Calculations on Sn2SCl2 (P2_1/m, no. 11) with r2SCAN+rVV10 shifted to the HSE06 gap yield a principal refractive index at 589 nm (16° from a) of 2.54, an index of refraction at 589 nm for light polarized 40° from the c-axis of 2.69 and a refractive index along the b axis at 589 nm of 2.71.
Calculations on CsRbThCl6 (P-31c, no. 163) with r2SCAN+rVV10 shifted to the HSE06 gap yield a n_o(589 nm) of 1.61 and a refractive index at 589 nm for light polarized along c of 1.59.
With r2SCAN+rVV10 shifted to the HSE06 gap, we obtain for C3H7NO4 (Pna2_1, no. 33) an a-axis refractive index at 589 nm of 1.61, a refractive index along the b axis at 589 nm of 1.59 and a refractive index at 589 nm for light polarized along c of 1.56.
Calculations on C14H18BrNO4S (P21) with r2SCAN+rVV10 shifted to the HSE06 gap yield a refractive index along the b axis at 589 nm of 1.63, a n (λ = 589 nm, E nearly ⊥ ab) of 1.74 and a principal refractive index at 589 nm (3° from a) of 1.78.
Calculations on Rb2Tb2PuS6 (C2/m, no. 12) with r2SCAN+rVV10 shifted to the HSE06 gap yield a n (λ = 589 nm, E nearly ⊥ ab) of 2.08, a principal refractive index at 589 nm (32° from a) of 2.34 and a n (λ = 589 nm, E at 33° to b) of 2.39.
Calculations on Cr(NH3)2HP2O7·3H2O (P-1) with r2SCAN+U+rVV10 shifted to the HSE06 gap yield a n (λ = 589 nm, E at 43° to b) of 1.57, a principal refractive index at 589 nm (21° from a) of 1.58 and an index of refraction at 589 nm for light polarized 31° from the c-axis of 1.59.
With r2SCAN shifted to the HSE06 gap, we obtain for K2NbF6 (P42/mnm) a n_o(589 nm) of 1.42 and a refractive index at 589 nm for light polarized along c of 1.43.
Calculations on AgI3O8 (Pnc2) with r2SCAN shifted to the HSE06 gap yield an a-axis refractive index at 589 nm of 2.18, a refractive index along the b axis at 589 nm of 2.19 and a refractive index at 589 nm for light polarized along c of 2.00.
Calculations on RbAgCuF6 (C2) with r2SCAN shifted to the HSE06 gap yield an index of refraction at 589 nm for light polarized 10° from the c-axis of 1.55, a RI at 589 nm (almost normal to the bc plane) of 1.72 and a refractive index along the b axis at 589 nm of 1.78.
Calculations on CmVS3 (Pnma) with r2SCAN shifted to the HSE06 gap yield an a-axis refractive index at 589 nm of 2.75, a refractive index along the b axis at 589 nm of 3.47 and a refractive index at 589 nm for light polarized along c of 3.65.
Calculations on BaLaInO4 (P21/c) with r2SCAN shifted to the HSE06 gap yield an index of refraction at 589 nm for light polarized 4° from the c-axis of 2.03, a refractive index along the b axis at 589 nm of 2.04 and a RI at 589 nm (almost normal to the bc plane) of 2.05.
Calculations on C11H14N4O2 (P1, no. 1) with r2SCAN+rVV10 shifted to the HSE06 gap yield a principal refractive index at 589 nm (23° from a) of 1.66, an index of refraction at 589 nm for light polarized 38° from the c-axis of 1.69 and a n (λ = 589 nm, E at 11° to b) of 1.70.
With r2SCAN shifted to the HSE06 gap, we obtain for Li2CuScO4 (I-4m2, no. 119) a n_o(589 nm) of 6.71 and a refractive index at 589 nm for light polarized along c of 2.50.
Calculations on Sr2UO2N2 (I4/mmm, no. 139) with r2SCAN shifted to the HSE06 gap yield a n_o(589 nm) of 2.74 and a refractive index at 589 nm for light polarized along c of 2.21.
With r2SCAN shifted to the HSE06 gap, we obtain for TaO(AsO4) (Pnma, no. 62) an a-axis refractive index at 589 nm of 1.81, a refractive index along the b axis at 589 nm of 1.89 and a refractive index at 589 nm for light polarized along c of 1.84.
Calculations on Rb3TaS4 (Pnma, no. 62) with r2SCAN+rVV10 shifted to the HSE06 gap yield an a-axis refractive index at 589 nm of 2.07, a refractive index along the b axis at 589 nm of 2.09 and a refractive index at 589 nm for light polarized along c of 2.07.
Calculations on K3(SeO4)F (I4/mcm) with r2SCAN shifted to the HSE06 gap yield a n_o(589 nm) of 1.57 and a refractive index at 589 nm for light polarized along c of 1.58.
With r2SCAN shifted to the HSE06 gap, we obtain for LiTlNpF6 (P-31c, no. 163) a n_o(589 nm) of 1.55 and a refractive index at 589 nm for light polarized along c of 1.54.
With r2SCAN shifted to the HSE06 gap, we obtain for rubidium ditungstate (Pbam, no. 55) an a-axis refractive index at 589 nm of 2.16, a refractive index along the b axis at 589 nm of 2.01 and a refractive index at 589 nm for light polarized along c of 2.17.
Calculations on C15H10Cl2N4O2 (P-1) with r2SCAN+rVV10 shifted to the HSE06 gap yield a n (λ = 589 nm, E at 40° to b) of 1.64, a principal refractive index at 589 nm (43° from a) of 1.98 and an index of refraction at 589 nm for light polarized 22° from the c-axis of 1.99.
With r2SCAN shifted to the HSE06 gap, we obtain for Y4CuO7 (C2/m, no. 12) an index of refraction at 589 nm for light polarized 61° from the c-axis of 1.91, a principal refractive index at 589 nm (17° from a) of 2.02 and a refractive index along the b axis at 589 nm of 2.37.
With r2SCAN+U shifted to the HSE06 gap, we obtain for K2SrU2O7 (I4/mmm, no. 139) a n_o(589 nm) of 1.90 and a refractive index at 589 nm for light polarized along c of 1.97.
Calculations on LiAgAt2 (P3m1, no. 156) with r2SCAN shifted to the HSE06 gap with spin–orbit coupling yield a n_o(589 nm) of 2.36 and a refractive index at 589 nm for light polarized along c of 2.37.
With r2SCAN shifted to the HSE06 gap with spin–orbit coupling, we obtain for Na4CdU3N8 (R-3m) a n_o(589 nm) of 3.15 and a refractive index at 589 nm for light polarized along c of 2.32.
With r2SCAN+U shifted to the HSE06 gap, we obtain for RbBa2Cr2F11 (I4/mmm) a n_o(589 nm) of 1.50 and a refractive index at 589 nm for light polarized along c of 1.49.
With r2SCAN shifted to the HSE06 gap, we obtain for silver hexafluoroantimonate (P4_2/mcm, no. 132) a n_o(589 nm) of 1.55 and a refractive index at 589 nm for light polarized along c of 1.54.
With r2SCAN+rVV10 shifted to the HSE06 gap, we obtain for Cs2ZrBi2 (Ibam, no. 72) an a-axis refractive index at 589 nm of 2.69, a refractive index along the b axis at 589 nm of 2.63 and a refractive index at 589 nm for light polarized along c of 3.61.
Calculations on GaZrSbO6 (P4_2nm, no. 102) with r2SCAN shifted to the HSE06 gap yield a n_o(589 nm) of 1.98 and a refractive index at 589 nm for light polarized along c of 2.09.
With r2SCAN shifted to the HSE06 gap, we obtain for RaTi(AsO4)2 (C2/m, no. 12) a refractive index along the b axis at 589 nm of 1.84, an index of refraction at 589 nm for light polarized 27° from the c-axis of 1.86 and a principal refractive index at 589 nm (32° from a) of 1.89.
Calculations on C11H16Cu3N6OS3 (P-1, no. 2) with r2SCAN+rVV10 shifted to the HSE06 gap yield a principal refractive index at 589 nm (12° from a) of 1.76, a n (λ = 589 nm, E at 36° to b) of 2.06 and a n (λ = 589 nm, E nearly ⊥ ab) of 2.20.
Calculations on AmZrF6 (Cmme, no. 67) with r2SCAN shifted to the HSE06 gap yield an a-axis refractive index at 589 nm of 2.15, a refractive index along the b axis at 589 nm of 2.16 and a refractive index at 589 nm for light polarized along c of 2.25.
Calculations on SrAgSeBr (R-3m, no. 166) with r2SCAN+rVV10 shifted to the HSE06 gap yield a n_o(589 nm) of 2.35 and a refractive index at 589 nm for light polarized along c of 2.28.